Simulation summary

formula  symmetry  system  functional  electron affinity [eV]
PbSnO2  Imma  sheet, 1 layer  rev-vdW-DF2  2.43